DFT results

Task: estimate the DFT-PBE result for Pb2TiHfO6 in Pmm2.
Answer: volume per atom 14.1 Å3/atom

Q: What does DFT-PBEsol give for GeO4Si in P321, #150 (under biaxial strain of +2% in the (0001) plane, other dimensions fixed) (remark: doubtful)?
A: The directional harmonic mean hole mass ⟨1/mh*⟩⁻¹ is 2.193 m_0.

Q: What does GW (G0W0 from PBE) give for zinc-blende AsGa?
A: The computed min. direct gap is 0.843 eV.
In the lab, AsGa (F-43m) shows a band gap of 1.42 eV (cubic, direct).

Q: What does EAM (force field) give for C15 Cu2Mg (under biaxial strain of -2.25% in the (111) plane, other dimensions fixed)?
A: The strain energy is 12.75 meV/atom and the avg. in-plane stress (+ = tension) is -6.378 GPa.

Task: estimate the DFT-PBE result for fluorite O2Ti in Fm-3m, #225.
Answer: enthalpy of formation -2.77 eV atom⁻¹
Experimentally, O2Ti (rutile, P42/mnm) has a formation enthalpy of -944 kJ/mol (298 K).

Q: What does PBE+U give for CrF10MnZn2 in P21/c, #14?
A: The net magnetic moment μ is 0.50 μB/atom.

Task: estimate the PET-OMat-S (machine-learned potential) result for CrMoO6 in P4mm, #99.
Answer: lowest zone-centre optic mode frequency (negative when imaginary) -231.3 cm-1

Task: estimate the DFT-PBEsol result for IrMoO5 in Amm2, #38.
Answer: enthalpy of formation -1.37 eV atom⁻¹